Compound	Space group	System	Functional	Remark	Maximum zone-center phonon frequency (no LO-TO splitting) [1/cm]
ZnAl2S4	R-3m	-	rVV10	without LO-TO splitting	561
MgPb3Se3Te	R3m, no. 160	-	DFT (LDA)	without LO-TO splitting	294
Ir2CuAl4 intermetallic	R-3m, no. 166	shear strain of +1.5% between the [1-100] and [11-20] directions	PET-OMAD-S (machine-learned potential)	without LO-TO splitting	363
iridium palladium silicide IrPdSi	F-43m, no. 216	-	DFT-PBEsol	without LO-TO splitting	366